First-principles data

DFT-r2SCAN run on F4 La2 S2 Sr1 [I4/mmm] finished: shortest Sr–F distance = 2.49 Å, shortest La–F distance = 2.60 Å, shortest La–S distance = 2.93 Å
r2SCAN+U run on K2NaVF6 [R-3m] finished: shortest V–F distance = 1.94 Å, shortest Na–F distance = 2.21 Å, shortest K–F distance = 2.93 Å